Computed values

When ScBe5 (P6/mmm) is calculated with r2SCAN, the r2SCAN plasma frequency is 5.44 eV, the electrical resistivity of a square nanowire 8 nm wide at room temperature (r2SCAN) is 15.8 μΩ cm, the resistivity due to phonon scattering at 77 K, calculated with Ziman's formula is 0.48 μΩ cm, the phonon-limited (1/ρ)(dρ/dT) at room temperature from r2SCAN is 0.51 % per K, the electron transport lifetime τtr at room temperature (Drude model, r2SCAN) is 17.6 fs and the resistivity ratio of the least conductive to the most conductive direction at the r2SCAN level is 1.27.

We ran r2SCAN on Th4AlSn (I422) and found that its r2SCAN plasma frequency is 3.97 eV, its electrical resistivity of a square nanowire 8 nm wide at room temperature (r2SCAN) is 37.2 μΩ cm, its electrical resistivity due to phonon scattering at 77 K, calculated with Ziman's formula and the r2SCAN functional is 8.32 μΩ cm, its phonon-limited temperature coefficient of resistivity α (300 K) is 0.34 % per K, its electron transport lifetime τtr at room temperature (Drude model, r2SCAN) is 7.9 fs and its resistivity ratio of the least conductive to the most conductive direction at the r2SCAN level is 1.86.

We ran r2SCAN on LiPt (No. 187) and found that its r2SCAN plasma frequency is 7.05 eV, its electrical resistivity of a square nanowire 8 nm wide at room temperature (r2SCAN) is 7.7 μΩ cm, its electrical resistivity due to phonon scattering at 77 K, calculated with Ziman's formula and the r2SCAN functional is 0.72 μΩ cm, its phonon-limited (1/ρ)(dρ/dT) at room temperature from r2SCAN is 0.36 % per K, its electron transport lifetime τtr at room temperature (Drude model, r2SCAN) is 23.0 fs and its maximum-to-minimum directional resistivity ratio is 3.60.

When Ti6CO2 (No. 162) is calculated with r2SCAN, the r2SCAN plasma frequency is 2.92 eV, the electrical resistivity of a square nanowire 8 nm wide at room temperature (r2SCAN) is 129.6 μΩ cm, the electrical resistivity due to phonon scattering at 77 K, calculated with Ziman's formula and the r2SCAN functional is 13.22 μΩ cm, the phonon-limited (1/ρ)(dρ/dT) at room temperature from r2SCAN is 0.40 % per K, the electron transport lifetime τtr at room temperature (Drude model, r2SCAN) is 4.8 fs and the maximum-to-minimum directional resistivity ratio is 1.06.

We ran r2SCAN on MgRhH (Pmma) and found that its r2SCAN plasma frequency is 4.52 eV, its electrical resistivity of a square nanowire 8 nm wide at room temperature (r2SCAN) is 21.6 μΩ cm, its electrical resistivity due to phonon scattering at 77 K, calculated with Ziman's formula and the r2SCAN functional is 1.45 μΩ cm, its phonon-limited (1/ρ)(dρ/dT) at room temperature from r2SCAN is 0.429 % per K, its electron transport lifetime τtr at room temperature (Drude model, r2SCAN) is 19.0 fs and its maximum-to-minimum directional resistivity ratio is 1.72.

We ran r2SCAN on Zr3SiN (No. 63) and found that its r2SCAN plasma frequency is 3.32 eV, its electrical resistivity of a square nanowire 8 nm wide at room temperature (r2SCAN) is 26.6 μΩ cm, its electrical resistivity due to phonon scattering at 77 K, calculated with Ziman's formula and the r2SCAN functional is 3.14 μΩ cm, its phonon-limited temperature coefficient of resistivity α (300 K) is 0.406 % per K, its electron transport lifetime τtr at room temperature (Drude model, r2SCAN) is 13.9 fs and its resistivity ratio of the least conductive to the most conductive direction at the r2SCAN level is 3.7.

When NiAs-type aluminium phosphide (No. 194) is calculated with r2SCAN, the r2SCAN plasma frequency is 3.10 eV, the electrical resistivity of a square nanowire 8 nm wide at room temperature (r2SCAN) is 47.7 μΩ cm, the electrical resistivity due to phonon scattering at 77 K, calculated with Ziman's formula and the r2SCAN functional is 3.23 μΩ cm, the phonon-limited (1/ρ)(dρ/dT) at room temperature from r2SCAN is 0.40 % per K, the electron transport lifetime τtr at room temperature (Drude model, r2SCAN) is 14.6 fs and the resistivity ratio of the least conductive to the most conductive direction at the r2SCAN level is 1.8.

We ran r2SCAN on CeIr (No. 63) and found that its r2SCAN plasma frequency is 3.87 eV, its electrical resistivity of a square nanowire 8 nm wide at room temperature (r2SCAN) is 24.7 μΩ cm, its electrical resistivity due to phonon scattering at 77 K, calculated with Ziman's formula and the r2SCAN functional is 3.57 μΩ cm, its phonon-limited (1/ρ)(dρ/dT) at room temperature from r2SCAN is 0.34 % per K, its electron transport lifetime τtr at room temperature (Drude model, r2SCAN) is 19.2 fs and its maximum-to-minimum directional resistivity ratio is 1.49.

We ran r2SCAN on Rb4Au7Sn2 (R-3m) and found that its r2SCAN plasma frequency is 2.42 eV, its electrical resistivity of a square nanowire 8 nm wide at room temperature (r2SCAN) is 99.4 μΩ cm, its electrical resistivity due to phonon scattering at 77 K, calculated with Ziman's formula and the r2SCAN functional is 20.27 μΩ cm, its phonon-limited (1/ρ)(dρ/dT) at room temperature from r2SCAN is 0.339 % per K, its electron transport lifetime τtr at room temperature (Drude model, r2SCAN) is 9.5 fs and its resistivity ratio of the least conductive to the most conductive direction at the r2SCAN level is 1.83.

We ran r2SCAN on Ba2Al2I (P63/mmc) and found that its r2SCAN plasma frequency is 2.08 eV, its electrical resistivity of a square nanowire 8 nm wide at room temperature (r2SCAN) is 102.4 μΩ cm, its electrical resistivity due to phonon scattering at 77 K, calculated with Ziman's formula and the r2SCAN functional is 17.62 μΩ cm, its phonon-limited temperature coefficient of resistivity α (300 K) is 0.36 % per K, its electron transport lifetime τtr at room temperature (Drude model, r2SCAN) is 11.5 fs and its resistivity ratio of the least conductive to the most conductive direction at the r2SCAN level is 3.93.

When La3Ta2N6 (No. 139) is calculated with r2SCAN, the r2SCAN plasma frequency is 2.83 eV, the electrical resistivity of a square nanowire 8 nm wide at room temperature (r2SCAN) is 49.8 μΩ cm, the electrical resistivity due to phonon scattering at 77 K, calculated with Ziman's formula and the r2SCAN functional is 5.69 μΩ cm, the phonon-limited (1/ρ)(dρ/dT) at room temperature from r2SCAN is 0.423 % per K, the electron transport lifetime τtr at room temperature (Drude model, r2SCAN) is 11.9 fs and the resistivity ratio of the least conductive to the most conductive direction at the r2SCAN level is 110.19.

We ran r2SCAN on YMgIn (No. 189) and found that its r2SCAN plasma frequency is 1.69 eV, its electrical resistivity due to phonon scattering at 77 K, calculated with Ziman's formula and the r2SCAN functional is 6.28 μΩ cm, its phonon-limited (1/ρ)(dρ/dT) at room temperature from r2SCAN is 0.35 % per K, its electron transport lifetime τtr at room temperature (Drude model, r2SCAN) is 48.1 fs, its resistivity ratio of the least conductive to the most conductive direction at the r2SCAN level is 2.82 and its lowest principal value of ρe-ph at room temperature from the r2SCAN functional is 20.27 μΩ cm.